{"compound": "Bi1 Cs1 Mg1 (1 0 0)", "space_group": "P4/nmm", "system": "7.5 Å film", "method": "HSE12s", "electron affinity [eV]": 2.65}
{"compound": "WMoS3Se", "space_group": "Pmn21", "system": "sheet, 2 layers", "method": "LDA", "remark": "doubtful", "electron affinity [eV]": 4.67}
{"compound": "Cd3S2Se", "space_group": "P63mc", "system": "(10-10) surface, 10.9 Å film", "method": "HLE16", "electron affinity [eV]": 4.84}
{"compound": "aluminium oxide (0 1 0)", "space_group": "C2/c", "system": "5.7 Å film", "method": "TASK", "electron affinity [eV]": 1.39, "measured": "Al2O3 (amorphous): electron affinity 3 eV"}
{"compound": "Ba1 Br2 O6 (0 1 0)", "space_group": "C2/c", "system": "8.1 Å film", "method": "r2SCAN", "electron affinity [eV]": 2.68}
{"compound": "Ag1 Sb1 Se1 (0 1 0)", "space_group": "Pnma", "system": "4.3 Å film", "method": "HSE06", "electron affinity [eV]": 4.49}
{"compound": "perovskite sodium iron trifluoride (1 0 0)", "system": "8.5 Å film", "method": "HISS", "electron affinity [eV]": 1.87}
{"compound": "Sb6S4Te5", "space_group": "Cm", "system": "sheet, 1 layer", "method": "r2SCAN+D3(BJ)", "remark": "doubtful", "electron affinity [eV]": 4.30}
{"compound": "orthorhombic TlO4Cl", "space_group": "Pnma", "system": "(001) surface, 11.2 Å film", "method": "HISS", "electron affinity [eV]": 2.11}
{"compound": "Cl6 Fr2 Ni1 (1 1 0)", "space_group": "Fm-3m", "system": "3.6 Å film", "method": "HSE06", "electron affinity [eV]": 5.02}
{"compound": "Cs2CuAuBr6", "space_group": "I4/mmm", "system": "(100) surface, 15.1 Å film", "method": "r2SCAN+rVV10", "electron affinity [eV]": 5.04}
{"compound": "Cu2 S3 Si1 Te1 Zn1 (0 1 0)", "space_group": "Cm", "system": "3.8 Å film", "method": "r2SCAN", "electron affinity [eV]": 3.66}
{"compound": "RaCd2As2", "space_group": "P-3m1", "system": "(11-20) surface, 6.8 Å film", "method": "r2SCAN", "electron affinity [eV]": 3.29}
{"compound": "CuGaOS", "space_group": "P21/c", "system": "(110) surface, 8.9 Å film", "method": "HSE06", "electron affinity [eV]": 3.66}
{"compound": "ordered Hf0.8Zr0.2S0.8Se1.2", "system": "2D sheet", "method": "PBEsol", "electron affinity [eV]": 5.16}
{"compound": "Ca1 Rb1 Sb1 (1 0 0)", "space_group": "P4/nmm", "system": "16.0 Å film", "method": "vdW-DF3-opt2", "electron affinity [eV]": 2.71}
{"compound": "niobium mononitride (1 1 0)", "space_group": "I41md", "system": "7.1 Å film", "method": "r2SCAN", "electron affinity [eV]": 2.55}
{"compound": "SnCl2", "space_group": "C2/m", "system": "sheet, 2 layers", "method": "HSE12", "electron affinity [eV]": 3.39}
{"compound": "ordered Sn0.25Ge0.75Se0.75Te0.25 (11-20)", "space_group": "R3m", "system": "10.1 Å film", "method": "SCAN", "electron affinity [eV]": 4.17}
{"compound": "ordered In0.8Ga0.2P0.8As0.2 (1 0 0)", "space_group": "I-4m2", "system": "4.1 Å film", "method": "HISS+SOC", "electron affinity [eV]": 3.57}
{"compound": "Bi1 Br6 Hg1 Rb1 (11-20)", "space_group": "P312", "system": "11.0 Å film", "method": "r2SCAN", "electron affinity [eV]": 3.81}
{"compound": "Cd2HgSSe2", "space_group": "I-4m2", "system": "(100) surface, 4.3 Å film", "method": "PBEsol", "electron affinity [eV]": 3.95}
{"compound": "Cl1 Sb1 Te1", "space_group": "P3m1", "system": "2D sheet, 1 layer", "method": "rVV10", "remark": "doubtful", "electron affinity [eV]": 5.39}
{"compound": "Cd1 Cl1 I1", "space_group": "P21/m", "system": "2D sheet, 1 layer", "method": "r2SCAN+D3(BJ)+SOC", "electron affinity [eV]": 3.31}